Relaxed structures from a DFT study of the reaction O-Cr(acac)2* + H2O → O-Cr(OH)(acac)* + Hacac (co-reactant's ligand exchange; following O-H* + Cr(acac)3 → O-Cr(acac)2* + Hacac; the grafted Cr is bonded to one O and one OH of the surface) on α-cristobalite SiO2(101) with 4.9 single silanols per nm²

They can include metastable forms and reference structures, such as a clean host or a free molecule. Learned potentials proposed many of the starting structures, and made any amorphous part.

A slab (C10CrH29O68Si32, net moment 3 μB), relaxed in r2SCAN+rVV10 with the first 40 atoms held:
140
Lattice="12.8567 0 0 -2.0524 12.6918 0 0 0 25" pbc="T T F"
H 7.08 2.814 6
H 3.353 5.987 6
H -0.375 9.16 6
H 8.755 12.333 6
H 1.73 0.184 6.474
H 10.859 3.357 6.474
H 7.132 6.53 6.474
H 3.405 9.703 6.474
O 5.86 1.102 7.332
O 2.133 4.275 7.332
O 11.262 7.448 7.332
O 7.535 10.621 7.332
Si 6.589 2.542 7.355
Si 2.862 5.715 7.355
Si -0.866 8.888 7.355
Si 8.264 12.061 7.355
Si 2.254 0.295 7.843
O 9.267 0.518 7.774
Si 11.383 3.467 7.843
O 5.539 3.691 7.774
Si 7.656 6.64 7.843
O 1.812 6.864 7.774
Si 3.929 9.813 7.843
O 10.941 10.037 7.774
O 0 2.816 7.898
O 9.129 5.989 7.898
O 5.402 9.162 7.898
O 1.675 12.335 7.898
Si 5.232 0.017 8.345
O 2.383 1.84 8.29
Si 1.505 3.19 8.345
O 11.512 5.013 8.29
Si 10.634 6.363 8.345
O 7.785 8.186 8.29
Si 6.907 9.536 8.345
O 4.058 11.358 8.29
O 7.806 2.577 8.414
O 4.078 5.75 8.414
O 0.351 8.923 8.414
O 9.481 12.096 8.414
Si 5.379 4.894 8.848
Si 9.104 1.717 8.859
O 10.405 2.675 8.865
O 6.681 5.849 8.864
Si 1.652 8.067 8.851
O 2.955 9.019 8.861
Si 10.782 11.237 8.856
O -0.779 12.198 8.861
O 5.227 0.682 9.815
O 1.508 3.829 9.824
O 10.645 6.986 9.834
O 6.943 10.194 9.815
O 5.194 4.325 10.348
O 1.472 7.483 10.345
O 8.914 1.148 10.367
O 10.602 10.656 10.353
O -0.009 2.208 11.247
O 5.45 8.534 11.186
Si 6.248 9.942 11.238
O 1.678 11.739 11.201
Si 4.527 0.449 11.253
Si 0.808 3.608 11.255
O 9.16 5.349 11.269
Si 9.959 6.762 11.27
O 3.553 1.689 11.602
O -0.191 4.842 11.567
O 8.949 7.983 11.586
O 5.218 11.142 11.562
Si 9.35 1.349 11.918
Si 5.622 4.569 11.887
Si 1.915 7.762 11.879
Si 11.073 10.887 11.892
O 10.823 0.77 12.208
O 7.081 3.951 12.202
O 5.759 6.139 12.242
O 3.385 7.148 12.178
O 2.034 9.323 12.211
O -0.322 10.298 12.181
O -1.71 12.463 12.234
O 9.432 2.916 12.302
O 5.727 0.466 12.351
Si 12.381 1.147 12.391
O 1.947 3.626 12.398
Si 8.636 4.314 12.407
O 11.103 6.784 12.416
Si 4.939 7.523 12.352
O 7.393 9.963 12.382
Si 1.235 10.728 12.422
Si -0.4 5.951 12.73
Si 8.728 9.112 12.729
Si 4.953 12.259 12.696
Si 3.289 2.794 12.762
O 4.539 3.828 12.825
O 0.848 6.972 12.816
O 9.992 10.11 12.827
O 8.293 0.535 12.854
O 5.232 8.243 13.789
O 1.585 11.438 13.785
O -0.196 1.815 13.854
O 8.882 4.994 13.874
H 6.149 8.197 14.098
O 8.378 8.382 14.149
H 4.875 10.5 14.115
O 4.578 11.426 14.09
H 0.722 1.759 14.163
O 2.96 2.128 14.195
H 9.798 4.971 14.182
O -0.691 5.21 14.157
H -0.321 4.326 14.272
H 8.731 7.495 14.281
H 6.26 2.953 14.547
H 3.632 1.53 14.595
H 2.888 7.015 14.807
O 4.978 0.706 15.324
O 2.846 9.489 15.291
Cr 2.759 11.42 15.291
C 5.944 2.844 15.588
H 1.341 6.635 15.616
H 4.949 3.285 15.658
C 2.241 7.245 15.652
C 1.923 8.708 15.685
C 5.891 1.389 15.923
H 6.64 3.385 16.224
C 0.691 9.142 16.193
H -0.055 8.391 16.413
H -1.465 11.423 16.38
O 1.222 11.445 16.426
C 0.41 10.463 16.54
H 2.793 7 16.565
C 6.811 0.858 16.823
O 3.995 11.311 16.816
C -0.926 10.822 17.116
H 7.532 1.536 17.256
C 4.771 12.216 17.25
H -1.521 9.944 17.359
H 6.312 10.926 17.935
H -0.791 11.442 18.003
C 5.742 11.779 18.307
H 6.422 12.575 18.603
H 5.185 11.434 19.18

A slab (C10CrH29O68Si32, net moment 3 μB), relaxed in r2SCAN+rVV10 with the first 40 atoms held:
140
Lattice="12.8567 0 0 -2.0524 12.6918 0 0 0 25" pbc="T T F"
H 7.08 2.814 6
H 3.353 5.987 6
H -0.375 9.16 6
H 8.755 12.333 6
H 1.73 0.184 6.474
H 10.859 3.357 6.474
H 7.132 6.53 6.474
H 3.405 9.703 6.474
O 5.86 1.102 7.332
O 2.133 4.275 7.332
O 11.262 7.448 7.332
O 7.535 10.621 7.332
Si 6.589 2.542 7.355
Si 2.862 5.715 7.355
Si -0.866 8.888 7.355
Si 8.264 12.061 7.355
Si 2.254 0.295 7.843
O 9.267 0.518 7.774
Si 11.383 3.467 7.843
O 5.539 3.691 7.774
Si 7.656 6.64 7.843
O 1.812 6.864 7.774
Si 3.929 9.813 7.843
O 10.941 10.037 7.774
O 0 2.816 7.898
O 9.129 5.989 7.898
O 5.402 9.162 7.898
O 1.675 12.335 7.898
Si 5.232 0.017 8.345
O 2.383 1.84 8.29
Si 1.505 3.19 8.345
O 11.512 5.013 8.29
Si 10.634 6.363 8.345
O 7.785 8.186 8.29
Si 6.907 9.536 8.345
O 4.058 11.358 8.29
O 7.806 2.577 8.414
O 4.078 5.75 8.414
O 0.351 8.923 8.414
O 9.481 12.096 8.414
Si 1.648 8.065 8.843
Si 9.105 1.718 8.854
O 10.406 2.676 8.865
Si 5.377 4.894 8.852
O 6.682 5.846 8.864
O 2.955 9.015 8.864
Si 10.784 11.238 8.854
O -0.777 12.2 8.86
O 5.247 0.676 9.817
O 1.528 3.836 9.821
O 10.625 6.981 9.84
O 6.95 10.159 9.831
O 1.42 7.461 10.319
O 8.926 1.139 10.357
O 5.175 4.342 10.357
O 10.627 10.661 10.354
O 0.033 2.19 11.217
O 1.741 11.692 11.196
Si 4.563 0.415 11.255
Si 0.84 3.593 11.253
O 9.165 5.361 11.314
Si 9.971 6.769 11.299
O 5.493 8.495 11.253
Si 6.287 9.903 11.273
O 3.571 1.636 11.614
O -0.169 4.808 11.586
O 8.982 7.998 11.647
O 5.259 11.118 11.578
Si 1.919 7.701 11.835
Si 9.395 1.354 11.894
Si 5.633 4.546 11.896
Si -1.73 10.893 11.882
O 3.381 7.042 12.049
O 7.09 3.898 12.144
O 10.866 0.759 12.169
O 2.083 9.257 12.184
O -0.271 10.283 12.159
O -1.642 12.47 12.225
O 9.47 2.918 12.273
O 5.765 6.103 12.308
O 5.758 0.433 12.361
Si 12.422 1.139 12.366
O 1.982 3.591 12.396
Si 8.63 4.292 12.412
O 11.14 6.762 12.418
Si 4.906 7.471 12.371
O 7.429 9.944 12.417
Si 1.295 10.667 12.399
Si -0.377 5.921 12.745
Si 5.013 12.263 12.681
O 8.347 0.538 12.839
Si 3.314 2.75 12.766
O 4.57 3.773 12.838
O 0.874 6.943 12.816
Si 8.795 9.14 12.79
O 10.048 10.152 12.835
O -0.18 1.823 13.828
O 5.095 8.159 13.828
O 1.672 11.336 13.779
O 8.764 4.904 13.91
H 0.735 1.774 14.145
O 4.678 11.482 14.119
O 2.975 2.073 14.195
H -0.4 4.254 14.234
O -0.619 5.192 14.183
H 9.645 5.16 14.206
H 4.32 8.517 14.31
O 8.669 8.508 14.277
H 7.92 7.926 14.432
H 5.308 10.793 14.369
H 3.614 1.433 14.575
H 2.892 6.755 14.598
H 6.138 2.877 14.698
O 2.998 9.295 15.183
Cr 2.858 11.27 15.261
O 4.96 0.552 15.379
C 2.408 7.029 15.534
C 2.077 8.488 15.578
C 5.826 2.717 15.733
H 1.523 6.412 15.668
H 4.813 3.113 15.815
C 5.831 1.249 16.016
C 0.847 8.894 16.09
H 3.118 6.82 16.34
H 0.113 8.125 16.285
H -1.374 11.081 16.291
H 6.498 3.263 16.39
O 1.329 11.196 16.407
C 0.533 10.202 16.474
O 4.109 11.133 16.77
C 6.76 0.728 16.916
C -0.818 10.51 17.04
H -1.381 9.612 17.28
C 4.803 12.072 17.276
H 7.43 1.426 17.396
H -0.714 11.143 17.921
H 6.36 10.807 17.983
C 5.769 11.651 18.342
H 6.427 12.46 18.65
H 5.205 11.299 19.209

A slab (C10CrH29O68Si32, net moment 3 μB), relaxed in r2SCAN+rVV10 with the first 40 atoms held:
140
Lattice="12.8567 0 0 -2.0524 12.6918 0 0 0 25" pbc="T T F"
H 7.08 2.814 6
H 3.353 5.987 6
H -0.375 9.16 6
H 8.755 12.333 6
H 1.73 0.184 6.474
H 10.859 3.357 6.474
H 7.132 6.53 6.474
H 3.405 9.703 6.474
O 5.86 1.102 7.332
O 2.133 4.275 7.332
O 11.262 7.448 7.332
O 7.535 10.621 7.332
Si 6.589 2.542 7.355
Si 2.862 5.715 7.355
Si -0.866 8.888 7.355
Si 8.264 12.061 7.355
Si 2.254 0.295 7.843
O 9.267 0.518 7.774
Si 11.383 3.467 7.843
O 5.539 3.691 7.774
Si 7.656 6.64 7.843
O 1.812 6.864 7.774
Si 3.929 9.813 7.843
O 10.941 10.037 7.774
O 0 2.816 7.898
O 9.129 5.989 7.898
O 5.402 9.162 7.898
O 1.675 12.335 7.898
Si 5.232 0.017 8.345
O 2.383 1.84 8.29
Si 1.505 3.19 8.345
O 11.512 5.013 8.29
Si 10.634 6.363 8.345
O 7.785 8.186 8.29
Si 6.907 9.536 8.345
O 4.058 11.358 8.29
O 7.806 2.577 8.414
O 4.078 5.75 8.414
O 0.351 8.923 8.414
O 9.481 12.096 8.414
Si 9.105 1.72 8.855
O 10.408 2.675 8.864
Si 5.375 4.894 8.854
O 6.682 5.843 8.866
Si 1.652 8.071 8.854
O 2.958 9.019 8.862
Si 10.777 11.235 8.857
O -0.776 12.19 8.864
O 5.281 0.619 9.839
O 1.499 3.828 9.826
O 10.666 6.977 9.835
O 6.961 10.185 9.81
O 8.909 1.169 10.361
O 5.142 4.358 10.362
O 1.461 7.55 10.371
O 10.565 10.655 10.351
O 5.485 8.52 11.211
Si 6.27 9.942 11.234
Si 4.601 0.377 11.28
O 0.079 2.15 11.272
Si 0.848 3.576 11.278
O 9.177 5.353 11.287
Si 9.999 6.75 11.281
O 1.724 11.677 11.264
O 5.255 11.156 11.523
O 3.613 1.626 11.555
O -0.176 4.774 11.635
O 8.992 7.974 11.587
Si 9.37 1.359 11.902
Si 5.63 4.536 11.896
Si 1.932 7.755 11.908
Si 11.056 10.844 11.886
O 10.844 0.751 12.133
O 7.099 3.902 12.072
O 3.409 7.137 12.126
O -0.335 10.215 12.095
O 9.463 2.918 12.327
O 5.754 6.097 12.327
O -1.693 12.409 12.265
O 5.741 0.369 12.435
Si 12.394 1.1 12.391
O 2.036 3.6 12.374
Si 8.631 4.297 12.394
O 11.15 6.742 12.418
Si 4.959 7.502 12.362
O 2.034 9.297 12.379
O 7.423 9.96 12.363
Si 1.182 10.682 12.439
Si 3.345 2.718 12.717
Si 8.73 9.087 12.737
Si 5.033 12.204 12.739
O 8.323 0.556 12.836
Si -0.355 5.914 12.777
O 0.895 6.93 12.83
O 4.599 3.736 12.858
O 10.018 10.054 12.855
O 5.292 8.182 13.813
O 1.342 11.48 13.823
O -0.275 1.75 13.871
O 8.844 4.902 13.888
H 8.705 5.845 14.031
H 5.016 9.102 13.961
H 3.181 0.964 14.075
O 3.008 1.919 14.096
O 8.421 8.316 14.143
O 4.907 11.3 14.077
H 0.638 1.803 14.185
H 11.806 4.501 14.348
O -0.462 5.257 14.258
H 7.473 8.284 14.34
H 10.923 8.133 14.656
H 4.287 11.569 14.787
H 6.985 1.418 15.324
H 3.9 7.347 15.357
Cr 1.449 11.116 15.639
C 11.14 8.333 15.708
C -0.318 8.835 15.796
O 2.496 9.51 15.773
O -0.173 10.107 15.768
H 0.497 6.875 15.924
C 0.74 7.927 15.887
C 2.077 8.297 15.908
O 3.119 12.13 15.906
H 10.433 9.085 16.049
H 2.717 6.262 16.138
C 3.134 7.266 16.128
H 11.011 7.394 16.244
O 0.474 12.663 16.319
C 5.348 0.614 16.405
C 6.749 1.133 16.355
H 1.671 2.665 16.463
H 7.454 0.351 16.638
C 2.968 1.05 16.838
C 4.324 1.388 16.933
H 6.882 2.008 16.986
H 3.626 7.465 17.084
C 1.929 2.018 17.307
H 4.578 2.351 17.351
H 1.03 1.486 17.61
H 2.295 2.65 18.114

A slab (C10CrH29O68Si32, net moment 3 μB), relaxed in r2SCAN+rVV10 with the first 40 atoms held:
140
Lattice="12.8567 0 0 -2.0524 12.6918 0 0 0 25" pbc="T T F"
H 7.08 2.814 6
H 3.353 5.987 6
H -0.375 9.16 6
H 8.755 12.333 6
H 1.73 0.184 6.474
H 10.859 3.357 6.474
H 7.132 6.53 6.474
H 3.405 9.703 6.474
O 5.86 1.102 7.332
O 2.133 4.275 7.332
O 11.262 7.448 7.332
O 7.535 10.621 7.332
Si 6.589 2.542 7.355
Si 2.862 5.715 7.355
Si -0.866 8.888 7.355
Si 8.264 12.061 7.355
Si 2.254 0.294 7.843
O 9.266 0.518 7.774
Si 11.383 3.467 7.843
O 5.539 3.691 7.774
Si 7.656 6.64 7.843
O 1.812 6.864 7.774
Si 3.929 9.813 7.843
O 10.942 10.037 7.774
O 0 2.816 7.898
O 9.129 5.989 7.898
O 5.402 9.162 7.898
O 1.675 12.335 7.898
Si 5.232 0.017 8.345
O 2.383 1.84 8.29
Si 1.505 3.19 8.345
O 11.512 5.013 8.29
Si 10.634 6.363 8.345
O 7.785 8.186 8.29
Si 6.907 9.536 8.345
O 4.058 11.358 8.29
O 7.806 2.577 8.414
O 4.078 5.75 8.414
O 0.351 8.923 8.414
O 9.48 12.096 8.414
Si 9.102 1.718 8.849
Si 10.778 11.238 8.845
O 10.407 2.672 8.866
Si 5.376 4.892 8.856
O 6.683 5.843 8.867
Si 1.648 8.07 8.864
O 2.961 9.01 8.861
O -0.777 12.196 8.865
O 5.268 0.67 9.818
O 1.555 3.823 9.828
O 10.644 6.973 9.843
O 6.969 10.146 9.831
O 8.885 1.133 10.338
O 10.56 10.647 10.327
O 5.172 4.337 10.365
O 1.431 7.571 10.388
O 0.073 2.159 11.21
O 1.896 11.555 11.165
Si 4.657 0.306 11.264
Si 0.892 3.551 11.265
O 9.256 5.289 11.309
Si 10.022 6.717 11.309
O 5.567 8.438 11.273
Si 6.334 9.867 11.28
O -0.098 4.764 11.631
O 5.295 11.055 11.599
O 3.576 1.455 11.657
O 9.002 7.909 11.687
Si -1.732 10.843 11.829
Si 9.409 1.293 11.859
Si 5.665 4.487 11.901
Si 1.936 7.743 11.923
O 10.89 0.677 12.014
O -0.259 10.229 11.974
O 7.141 3.872 12.094
O 3.411 7.097 12.052
O -1.636 12.41 12.219
Si 12.422 1.083 12.313
O 9.513 2.849 12.283
O 5.843 0.382 12.359
O 2.064 3.503 12.388
Si 8.683 4.231 12.399
O 5.727 6.025 12.383
O 11.202 6.727 12.417
Si 4.948 7.441 12.397
O 2.05 9.266 12.448
O 7.497 9.909 12.401
Si 1.244 10.688 12.401
Si 3.379 2.633 12.717
Si 5.078 12.171 12.746
O 8.415 0.471 12.832
O 4.648 3.619 12.832
Si -0.326 5.883 12.78
Si 8.832 9.082 12.796
O 10.114 10.061 12.821
O 0.927 6.895 12.871
O 1.347 11.574 13.703
O -0.227 1.767 13.778
O 8.793 4.841 13.9
O 5.178 8.085 13.874
H 4.937 9.01 14.016
O 4.833 11.383 14.142
O 3.096 1.889 14.184
H -0.445 4.184 14.219
O -0.598 5.136 14.204
H 9.664 5.121 14.202
O 8.692 8.492 14.302
H 0.25 1.183 14.405
H 7.868 8.032 14.492
H 9.493 12.075 14.529
H 4.128 11.793 14.683
H 7.217 1.888 14.795
H 2.719 2.466 14.859
O -0.861 12.55 15.182
Cr 1.106 12.673 15.229
O 5.102 0.317 15.423
C -1.535 11.505 15.503
C 9.832 11.638 15.469
H 9.34 10.68 15.612
H 7.663 0.543 15.827
C 7.115 1.486 15.809
C -0.958 10.308 15.929
H 1.547 8.446 16.027
C 5.664 1.257 16.087
H 11.245 9.456 16.05
C 0.376 10.172 16.318
O 1.238 11.117 16.325
H 9.534 12.324 16.268
H 7.558 2.193 16.506
O 2.829 1.184 16.763
C 0.887 8.851 16.799
C 5.011 2.064 17.023
H 0.086 8.139 16.983
C 3.659 1.952 17.353
H 5.603 2.796 17.551
H 1.488 8.991 17.698
H 2.208 3.312 18.116
C 3.089 2.773 18.47
H 3.811 3.476 18.879
H 2.751 2.101 19.262

A slab (C10CrH29O68Si32, net moment 3 μB), relaxed in r2SCAN+rVV10 with the first 40 atoms held:
140
Lattice="12.8567 0 0 -2.0524 12.6918 0 0 0 27.5" pbc="T T F"
H 7.08 2.814 6
H 3.353 5.987 6
H -0.375 9.16 6
H 8.755 12.333 6
H 1.73 0.184 6.474
H 10.859 3.357 6.474
H 7.132 6.53 6.474
H 3.405 9.703 6.474
O 5.86 1.102 7.332
O 2.133 4.275 7.332
O 11.262 7.448 7.332
O 7.535 10.621 7.332
Si 6.589 2.542 7.355
Si 2.862 5.715 7.355
Si -0.866 8.888 7.355
Si 8.264 12.061 7.355
Si 2.254 0.295 7.843
O 9.267 0.518 7.773
Si 11.383 3.467 7.843
O 5.539 3.691 7.773
Si 7.656 6.64 7.843
O 1.812 6.864 7.773
Si 3.929 9.813 7.843
O 10.941 10.037 7.773
O 0 2.816 7.898
O 9.129 5.989 7.898
O 5.402 9.162 7.898
O 1.675 12.335 7.898
Si 5.232 0.017 8.345
O 2.383 1.84 8.29
Si 1.505 3.19 8.345
O 11.512 5.013 8.29
Si 10.634 6.363 8.345
O 7.785 8.186 8.29
Si 6.907 9.536 8.345
O 4.058 11.358 8.29
O 7.806 2.577 8.414
O 4.078 5.75 8.414
O 0.351 8.923 8.414
O 9.481 12.096 8.414
Si 1.648 8.065 8.843
Si 9.105 1.719 8.854
O 10.406 2.676 8.865
Si 5.377 4.894 8.852
O 6.682 5.846 8.864
O 2.955 9.015 8.864
Si 10.784 11.238 8.854
O -0.777 12.2 8.86
O 5.248 0.676 9.817
O 1.528 3.836 9.821
O 10.625 6.981 9.84
O 6.95 10.16 9.83
O 1.421 7.46 10.319
O 8.925 1.139 10.357
O 5.175 4.343 10.357
O 10.627 10.661 10.354
O 0.032 2.191 11.217
O 1.739 11.694 11.197
Si 4.562 0.416 11.255
Si 0.84 3.594 11.253
O 9.164 5.363 11.315
Si 9.971 6.77 11.299
O 5.493 8.495 11.251
Si 6.286 9.904 11.272
O 3.572 1.639 11.614
O -0.169 4.81 11.585
O 8.982 7.999 11.648
O 5.258 11.118 11.577
Si 1.919 7.702 11.835
Si 9.395 1.354 11.893
Si 5.633 4.547 11.896
Si -1.732 10.894 11.882
O 7.089 3.898 12.145
O 3.381 7.044 12.051
O 10.866 0.76 12.169
O 2.082 9.258 12.182
O -0.273 10.283 12.162
O -1.642 12.472 12.225
O 9.47 2.918 12.273
O 5.765 6.105 12.308
O 5.757 0.433 12.362
Si 12.421 1.14 12.366
O 1.981 3.592 12.396
Si 8.629 4.292 12.412
O 11.139 6.763 12.418
Si 4.906 7.473 12.37
O 7.427 9.945 12.417
Si 1.293 10.667 12.399
Si -0.377 5.922 12.745
Si 5.013 12.263 12.68
O 8.346 0.539 12.838
Si 3.313 2.751 12.765
O 4.569 3.775 12.839
O 0.874 6.944 12.816
Si 8.794 9.142 12.79
O 10.046 10.154 12.835
O -0.181 1.824 13.827
O 5.097 8.163 13.827
O 1.672 11.333 13.78
O 8.764 4.903 13.912
H 0.734 1.775 14.145
O 4.679 11.48 14.117
O 2.975 2.073 14.194
H -0.401 4.254 14.232
O -0.618 5.192 14.182
H 9.645 5.159 14.207
H 4.321 8.517 14.311
O 8.667 8.51 14.277
H 7.914 7.932 14.432
H 5.307 10.785 14.36
H 3.613 1.432 14.573
H 2.888 6.753 14.591
H 6.152 2.871 14.694
O 3.001 9.293 15.183
Cr 2.86 11.268 15.26
O 4.964 0.549 15.378
C 2.415 7.026 15.533
C 2.083 8.484 15.581
C 5.832 2.714 15.728
H 1.532 6.408 15.677
H 4.819 3.111 15.802
C 5.836 1.247 16.014
C 0.853 8.89 16.097
H 3.134 6.818 16.331
H 0.121 8.12 16.294
H -1.367 11.076 16.298
H 6.501 3.261 16.387
O 1.334 11.193 16.409
C 0.539 10.198 16.48
O 4.112 11.132 16.767
C 6.765 0.726 16.914
C -0.811 10.505 17.047
H -1.374 9.607 17.288
C 4.807 12.069 17.274
H 7.435 1.423 17.394
H -0.708 11.14 17.927
H 6.379 10.817 17.97
C 5.775 11.647 18.338
H 6.42 12.461 18.658
H 5.213 11.274 19.198

A slab (C10CrH31O69Si32, net moment 3 μB), relaxed in r2SCAN+rVV10 with the first 40 atoms held:
143
Lattice="12.8567 0 0 -2.0524 12.6918 0 0 0 27.5" pbc="T T F"
H 7.08 2.814 6
H 3.353 5.987 6
H -0.375 9.16 6
H 8.755 12.333 6
H 1.73 0.184 6.474
H 10.859 3.357 6.474
H 7.132 6.53 6.474
H 3.405 9.703 6.474
O 5.86 1.102 7.332
O 2.133 4.275 7.332
O 11.262 7.448 7.332
O 7.535 10.621 7.332
Si 6.589 2.542 7.355
Si 2.862 5.715 7.355
Si -0.866 8.888 7.355
Si 8.264 12.061 7.355
Si 2.254 0.295 7.843
O 9.267 0.518 7.773
Si 11.383 3.467 7.843
O 5.539 3.691 7.773
Si 7.656 6.64 7.843
O 1.812 6.864 7.773
Si 3.929 9.813 7.843
O 10.941 10.037 7.773
O 0 2.816 7.898
O 9.129 5.989 7.898
O 5.402 9.162 7.898
O 1.675 12.335 7.898
Si 5.232 0.017 8.345
O 2.383 1.84 8.29
Si 1.505 3.19 8.345
O 11.512 5.013 8.29
Si 10.634 6.363 8.345
O 7.785 8.186 8.29
Si 6.907 9.536 8.345
O 4.058 11.358 8.29
O 7.806 2.577 8.414
O 4.078 5.75 8.414
O 0.351 8.923 8.414
O 9.481 12.096 8.414
Si 1.646 8.065 8.842
Si 9.105 1.718 8.859
O 10.406 2.675 8.864
Si 5.378 4.894 8.853
O 6.682 5.848 8.864
O 2.956 9.011 8.866
Si 10.785 11.239 8.851
O -0.777 12.201 8.861
O 5.255 0.685 9.812
O 1.532 3.835 9.82
O 10.648 6.985 9.835
O 6.922 10.146 9.84
O 1.393 7.462 10.314
O 10.626 10.658 10.348
O 8.928 1.149 10.367
O 5.189 4.345 10.362
O 0.05 2.168 11.21
O 1.79 11.658 11.159
Si 4.587 0.396 11.255
Si 0.853 3.573 11.252
O 9.193 5.319 11.26
Si 9.992 6.73 11.282
O 5.509 8.489 11.324
Si 6.296 9.902 11.304
O 3.568 1.595 11.625
O -0.165 4.781 11.591
O 8.984 7.94 11.644
O 5.275 11.103 11.651
Si 1.912 7.68 11.825
Si 9.398 1.341 11.908
Si 5.64 4.532 11.905
Si -1.707 10.883 11.869
O 3.373 7.005 11.992
O -0.244 10.276 12.122
O 10.876 0.749 12.165
O 7.11 3.912 12.158
O 2.095 9.229 12.198
O -1.634 12.454 12.234
O 9.483 2.905 12.306
O 5.755 6.085 12.343
O 5.778 0.429 12.357
Si 12.431 1.125 12.364
O 1.998 3.574 12.388
Si 8.657 4.287 12.395
O 11.144 6.734 12.415
Si 4.877 7.439 12.387
O 7.487 9.939 12.401
Si 1.323 10.656 12.374
Si -0.372 5.894 12.747
Si 3.321 2.719 12.768
O 4.588 3.732 12.833
O 0.879 6.914 12.816
Si 8.833 9.107 12.755
O 10.086 10.115 12.82
Si 5.015 12.254 12.755
O 8.361 0.533 12.863
O 1.69 11.359 13.737
O -0.167 1.815 13.822
O 8.847 4.979 13.863
O 4.95 8.07 13.884
H 0.747 1.761 14.141
O 2.968 2.068 14.203
H 9.756 5.022 14.187
O -0.643 5.162 14.18
O 4.674 11.541 14.202
H -0.364 4.241 14.251
H 8.462 7.538 14.311
H 4.158 8.518 14.269
O 8.668 8.477 14.251
H 3.612 1.444 14.607
H 2.764 6.752 14.624
H 5.408 10.999 14.647
H 6.185 2.865 14.7
H 5.988 9.138 14.945
H 7.286 9.889 15.137
O 2.95 9.321 15.178
Cr 2.832 11.306 15.257
O 4.928 0.585 15.399
O 6.348 9.945 15.361
C 2.383 7.061 15.597
C 2.042 8.519 15.617
C 5.854 2.728 15.733
H 4.85 3.152 15.794
H 1.523 6.445 15.849
C 5.819 1.264 16.034
C 0.819 8.925 16.14
H -1.451 11.069 16.233
H 3.181 6.888 16.325
O 1.245 11.25 16.339
H 6.529 3.266 16.394
H 0.104 8.152 16.382
C 0.476 10.246 16.46
O 3.959 11.165 16.847
C 6.726 0.725 16.942
C -0.883 10.548 17.009
H -1.425 9.649 17.294
C 4.698 12.072 17.339
H 7.42 1.404 17.416
H -0.797 11.227 17.858
H 6.262 10.824 18.005
C 5.635 11.619 18.414
H 6.256 12.426 18.796
H 5.056 11.183 19.23

A slab (C10CrH31O69Si32, net moment 3 μB), relaxed in r2SCAN+rVV10 with the first 40 atoms held:
143
Lattice="12.8567 0 0 -2.0524 12.6918 0 0 0 27.5" pbc="T T F"
H 7.08 2.814 6
H 3.353 5.987 6
H -0.375 9.16 6
H 8.755 12.333 6
H 1.73 0.184 6.474
H 10.859 3.357 6.474
H 7.132 6.53 6.474
H 3.405 9.703 6.474
O 5.86 1.102 7.332
O 2.133 4.275 7.332
O 11.262 7.448 7.332
O 7.535 10.621 7.332
Si 6.589 2.542 7.355
Si 2.862 5.715 7.355
Si -0.866 8.888 7.355
Si 8.264 12.061 7.355
Si 2.254 0.295 7.843
O 9.267 0.518 7.773
Si 11.383 3.467 7.843
O 5.539 3.691 7.773
Si 7.656 6.64 7.843
O 1.812 6.864 7.773
Si 3.929 9.813 7.843
O 10.941 10.037 7.773
O 0 2.816 7.898
O 9.129 5.989 7.898
O 5.402 9.162 7.898
O 1.675 12.335 7.898
Si 5.232 0.017 8.345
O 2.383 1.84 8.29
Si 1.505 3.19 8.345
O 11.512 5.013 8.29
Si 10.634 6.363 8.345
O 7.785 8.186 8.29
Si 6.907 9.536 8.345
O 4.058 11.358 8.29
O 7.806 2.577 8.414
O 4.078 5.75 8.414
O 0.351 8.923 8.414
O 9.481 12.096 8.414
Si 9.111 1.722 8.848
Si 10.771 11.235 8.847
O 10.408 2.682 8.861
Si 5.377 4.89 8.853
O 6.679 5.848 8.864
Si 1.649 8.07 8.857
O 2.959 9.014 8.864
O -0.776 12.183 8.867
O 5.256 0.621 9.844
O 1.553 3.834 9.818
O 10.682 7.009 9.821
O 6.913 10.152 9.837
O 5.191 4.305 10.349
O 10.473 10.649 10.32
O 8.968 1.154 10.351
O 1.447 7.549 10.378
O 0.182 2.079 11.21
O 9.205 5.316 11.173
Si 10.004 6.721 11.247
O 1.814 11.591 11.248
Si 4.625 0.33 11.307
Si 0.915 3.523 11.259
O 5.505 8.505 11.329
Si 6.294 9.923 11.307
O -0.147 4.694 11.601
O 8.978 7.908 11.608
O 3.599 1.53 11.666
O 5.303 11.136 11.678
O -0.329 10.113 11.829
Si 11.064 10.781 11.818
Si 9.469 1.382 11.874
Si 5.675 4.488 11.883
Si 1.908 7.69 11.922
O 10.935 0.765 12.141
O 7.162 3.899 12.11
O 3.389 7.084 12.126
O -1.641 12.332 12.243
O 9.582 2.95 12.25
Si 8.703 4.298 12.334
O 5.763 6.054 12.276
O 5.795 0.362 12.427
Si 12.505 1.054 12.356
O 2.077 3.566 12.377
O 11.156 6.686 12.385
Si 4.936 7.432 12.404
O 7.487 9.927 12.399
Si 1.115 10.627 12.366
O 2.002 9.228 12.454
Si -0.378 5.82 12.737
O 8.403 0.644 12.822
Si 3.376 2.682 12.784
O 4.662 3.672 12.84
O 0.879 6.831 12.835
Si 8.78 9.032 12.757
O 10.08 9.989 12.836
Si 5.12 12.29 12.811
O -0.066 1.738 13.813
O 8.914 5.025 13.787
O 1.061 11.366 13.754
O 5.06 8.042 13.913
H 0.859 1.702 14.112
H 9.818 4.976 14.13
H 2.795 9.545 14.107
O 2.993 2.06 14.226
O -0.716 5.084 14.155
H 8.632 7.346 14.208
H 5.945 8.302 14.197
O 8.46 8.296 14.177
H -0.384 4.184 14.256
O 5.104 11.696 14.308
H 3.515 1.316 14.593
H 11.284 7.799 14.626
H 4.387 11.094 14.559
H 6.473 1.739 14.998
O 3.033 9.962 14.964
O 4.487 0.126 15.517
H 3.302 9.239 15.543
Cr 1.401 11.135 15.601
C 11.498 7.943 15.689
O 0.431 9.459 15.659
H 12.31 0.611 15.874
H 5.247 2.64 15.87
C -0.822 9.328 15.86
C 6.004 1.859 15.977
H -0.611 7.206 15.977
H 10.571 7.793 16.237
C 11.167 10.37 16.197
O -0.115 12.149 16.196
H 10.125 10.125 16.342
C 5.338 0.577 16.361
C -1.303 11.7 16.363
H 6.75 2.171 16.703
C 12.591 0.034 16.759
H 9.642 12.27 17.175
O 2.069 10.82 17.422
H 0.174 0.727 17.476
C 3.587 12.643 17.573
C 2.96 11.486 18.046
H 6.387 0.412 18.202
H 3.67 9.913 19.289
C 3.326 10.943 19.396
H 4.094 11.534 19.888
H 2.431 10.914 20.021
